| Compound | Symmetry | Case | Functional | Averaged surface energy E_surf [J/m2] | Average isotropic surface stress (positive = tensile) [N/m] |
|---|---|---|---|---|---|
| Pd5As | C2/m, #12 | (11-1)-oriented surface, outermost layer 2 Pd, subsurface Pd and, on the other side, outermost layer Pd, subsurface Pd and Pd | DFT (r2SCAN) | 1.50 | 1.6 |
| TlFe2S2 | Cmcm, #63 | (041)-oriented surface, outermost layer S, subsurface 2 Fe and, on the other side, outermost layer Tl, subsurface S | DFT (r2SCAN) | 0.52 | 0.3 |